{"formula": "Si (silicon)", "case": "C–As complex (C_i–As_Si), charge 0, spin 1/2, about Cs symmetry, nucleus: Si with 4 Si at 2.35 to 2.36 Å, 5.38 Å from the atom with the most spin, mean of 2 alike", "xc": "PBEsol on HSE06 geometries", "remark": "sensitive to the k-mesh; the isotropic part lacks core polarization", "isotropic ²⁹Si hyperfine parameter A_iso [MHz]": -8.24, "²⁹Si anisotropic hyperfine parameter b (with A∥ = a + 2b) [MHz]": -1.13}
{"formula": "4H-silicon carbide", "sg": "P63mc, No. 186", "case": "O–P complex (O_i–P_Si), 4H polytype, charge 0, spin 1/2, on the hexagonal site of Si, about Cs symmetry, nucleus: Si with 4 C at 1.84 to 1.88 Å, 2.75 Å from the atom with the most spin", "xc": "r2SCAN on HSE06 geometries", "remark": "this charge is never the stable one; the isotropic part lacks core polarization", "isotropic ²⁹Si hyperfine parameter A_iso [MHz]": -18.9, "²⁹Si anisotropic hyperfine parameter b (with A∥ = a + 2b) [MHz]": -0.30}